Calculated properties

r2SCAN-D4/SMD//B3LYP-D4 run on acetic acid-induced Sn–O scission in Sn(OH)3-OSn(OH)3 (a cluster mimicking SnO2) in aqueous medium, 3 additional explicit H₂O, etchant at 1 mol L⁻¹, path starting with binding of the new group at the metal center (remark: this method missed its lab check; includes the metal's uptake of water; the metal may hold too few waters; forms with a further bridge, which can be much lower, were left out) finished: Gibbs energy of the reactant complex relative to the separated reactants (25 °C) = -93.7 kJ/mol, Gibbs energy of the first transition state relative to the separated reactants (Sn-O forms, 25 °C) = -77.1 kJ/mol, Gibbs energy of the intermediate relative to the separated reactants (with the bond whole and a new group other than water on the metal, 25 °C) = -121.2 kJ/mol, Gibbs energy of the second transition state relative to the separated reactants (Sn-O breaks and H transfer, 25 °C) = -75.6 kJ/mol, Gibbs energy of the product complex relative to the separated reactants (25 °C) = -109.1 kJ/mol
ωB97X-D3(BJ) run on reactant complex of the gas-phase protolysis Cu(dmap)2 + HCOOH → Cu(HCOO)(dmap) + Hdmap, doublet; Hdmap: 1-dimethylamino-2-propanol, dmap: 1-dimethylamino-2-propoxide finished: H-O distance (bond that the reaction forms) = 1.45 Å, H-O Mayer bond order (bond that the reaction forms) = 0.22
RPBE//r2SCAN+rVV10 run on (001) CuCl2, reaction Cu* + Cl* + CH3COOH(g) → Cu(CH3COO)* + HCl(g) at a top Cu atom (originally bonded to 4 Cl), 1.67 nm² supercell (remark: not checked against measurements; a lower magnetic state may exist; its electronic state is in doubt) finished: reaction energy of the ligand's uptake = 1.09 eV
HSE06 hybrid DFT run on 4H-SiC, vanadium substitutional on Si next to a F interstitial, 4H polytype, charge +1, spin 1/2, on the quasi-cubic site of Si, about C1 symmetry, nucleus: Si with 4 C at 1.82 to 1.97 Å and 1 V at 2.57 Å, 2.57 Å from the atom with the most spin (remark: the isotropic part lacks core polarization) finished: isotropic ²⁹Si hyperfine coupling a = -17.3 MHz, axial ²⁹Si hyperfine coupling b (A∥ = a + 2b) = -0.53 MHz
HSE06 hybrid DFT run on oxygen vacancy in amorphous indium–silicon–zinc oxide (In:Si:Zn atomic ratio 3:1:2), average over 3 sites with 2 In + 1 Zn around the O site, E_F at the CBM, relative to ½O2 (remark: a learned potential made the glass; not checked against measurements) finished: formation energy (charge +2) = 2.71 eV
RPBE//rev-vdW-DF2 run on reaction Al(acac)I* → AlI* + acac* on Al-terminated Ni2Al3(10-11), acac: acetylacetonate finished: activation barrier from the adsorbed reactant = 0.86 eV
r2SCAN meta-GGA run on zinc-blende ZnS, Cr substitutional on Zn, total magnetic moment 4 μB for q = 0 and 5 μB for q = -1 (remark: such values missed their lab check) finished: relaxation energy (charge 0, from the geometry of charge -1) = 0.25 eV, Huang Rhys factor (charge 0, from the geometry of charge -1) = 12, effective phonon energy (charge 0, along the 0/-1 configuration coordinate) = 17 meV, relaxation energy (charge -1, from the geometry of charge 0) = 0.27 eV, Huang Rhys factor (charge -1, from the geometry of charge 0) = 12, effective phonon energy (charge -1, along the 0/-1 configuration coordinate) = 18 meV
HSE06 on r2SCAN geometries run on GaAs [F-43m], Ga vacancy at the As core of the perfect 60° dislocation, Burgers vector 1/2⟨110⟩, line along ⟨110⟩, glide plane (111), core structure: glide set, with a 5/7 ring and a single period, one defect per 16.0 Å of line (remark: the same calculation in r2SCAN missed its lab check in Si; includes the potential of a charged line, which depends on the cell) finished: binding energy to the dislocation (positive if they attract, Fermi level at mid-gap, charge +1 at the core and -2 in the bulk) = 2.14 eV, binding energy to the dislocation (positive if they attract, charge +1) = 2.64 eV, binding energy to the dislocation (positive if they attract, charge -1) = 2.31 eV
rev-vdW-DF2//r2SCAN+rVV10 run on clean Ge(001)-2×1, reaction SiH3CH3(g) → SiH2CH3* + H* (dissociative adsorption; SiH2CH3 goes to the P atom and H to the Ge atom) at the two atoms of one dimer (bare Ge and bare P), 2.56 nm² cell (remark: not checked against measurements) finished: adsorption energy before reaction (negative if bound) = -0.36 eV, reaction energy (from the separated reactants to the product) = -1.22 eV
r2SCAN meta-GGA run on polar orthorhombic (Pca21) ZrO2 with Se on 6.25% of the anion sites, stress-free, Zr32O60Se4 cell, uniform polarization reversal through the tetragonal structure (remark: not checked against measurements; the tetragonal structure is no minimum here, so the path may pass by others) finished: switching barrier = 174.9 meV per formula unit, energy of the reversed state relative to the start, with the dopants left in place = -0.1 meV per formula unit, spontaneous polarization (half the charge switched along c) = 58.7 μC/cm²
transition-state theory on r2SCAN+rVV10 run on hydroxylated α-Al2O3(0001), with 15.3 bridging OH per nm², reaction O-H* + NiCp2 → O-Ni(C5H5)* + CpH (first ligand exchange), 1.37 nm² cell (remark: this method missed its lab check on barriers) finished: log10 of the rate constant of crossing the barrier in s⁻¹ (from the adsorbed state, 100 °C) = -12.8, log10 of the rate constant of crossing the barrier in s⁻¹ (from the adsorbed state, 200 °C) = -7.3, log10 of the rate constant of crossing the barrier in s⁻¹ (from the adsorbed state, 300 °C) = -3.8, log10 of the rate constant of crossing the barrier in s⁻¹ (from the adsorbed state, 400 °C) = -1.2
DD-r2SCAN run on rutile SnO2 [P42/mnm], Co on Sn's site, in its lowest form at each charge (remark: not checked against measurements) finished: relaxation volume (charge 0) = -10.1 Å³
r2SCAN ΔSCF on HSE06 geometries run on SiO2 on the basal planes of 4H-SiC, added Si atom (bonded to 4 Si at 2.18 to 2.21 Å; 0.4 Å into the 4H-SiC from the interface at the C face (000-1) of 4H-SiC) at Si on C's site (charge 0; 0.4 Å into the 4H-SiC from the interface at the C face (000-1) of 4H-SiC) in a stack (remark: atoms' shifts narrowly missed their lab check; one small model of the interface; the frozen core made Si's shifts 12% too large in test molecules) finished: core-level Si 2p binding-energy shift (relative to the mean line inside the 4H-SiC without the defect) = -2.62 eV
HISS run on beta-Ga2O3 [C2/m], Br on O's site, on the O site with 3 Ga neighbours at a mean 1.91 Å, net spin 1 μB at charge +2 and 0 μB at charge +1 (remark: one charge is never the lowest (negative U); this method missed its lab check) finished: transition level above valence band (+2/+1) = 0.74 eV, transition level below conduction band (+2/+1) = 4.65 eV
r2SCAN meta-GGA run on antiferrodistortive TiSrO3, Al substitutional on Ti next to an O-site vacancy, charge +1, on the O site with 2 Ti at 1.96 Å and 4 Sr at 2.76 Å, atom: Ti with 5 O at 1.78 to 1.93 Å, 2.1 Å from the defect finished: Bader charge of Ti (ground state) = 2.20 e, change in the Bader charge of Ti (from the perfect crystal) = -0.09 e
G0W0@ωB97X-D3(BJ)//ωB97X-D3(BJ) run on gaseous Ni(dmamp), name: (1-dimethylamino-2-methyl-2-propoxo)nickel (remark: not checked against measurements) finished: binding energy of occupied level 13 (counted from the highest, with levels of like energy grouped) = 9.5 eV, binding energy of occupied level 14 (counted from the highest, with levels of like energy grouped) = 10.6 eV, binding energy of occupied level 15 (counted from the highest, with levels of like energy grouped) = 11.5 eV, binding energy of occupied level 16 (counted from the highest, with levels of like energy grouped) = 11.6 eV, binding energy of occupied level 17 (counted from the highest, with levels of like energy grouped) = 11.8 eV, binding energy of occupied level 18 (counted from the highest, with levels of like energy grouped) = 11.8 eV